First-principles data

DFT-r2SCAN gives Li2PaIrO6 (R-3) a me* (∥ ab) of 6.3 m₀ and a me*[001] of 7.0 m₀.
r2SCAN+rVV10 predicts that ErSc2In3Se6 (C2/m) has an electron effective mass along the b axis of 0.69 m₀, an electron effective mass along a direction 2° from [100] of 0.70 m₀ and an electron effective mass at 2° from the normal to the ab plane of 5.2 m₀.
DFT-r2SCAN predicts that CeEr3S6 (P21/m) has an electron effective mass along the b axis of 0.46 m₀, an electron effective mass at 10° from the normal to the ab plane of 0.92 m₀ and an electron effective mass along a direction 10° from [100] of 1.6 m₀.
r2SCAN+rVV10 predicts that Rb2NaGaBi2 (Ibam) has a me*[001] of 0.095 m₀, an electron m* (∥ a) of 0.098 m₀ and an electron effective mass along the b axis of 0.13 m₀.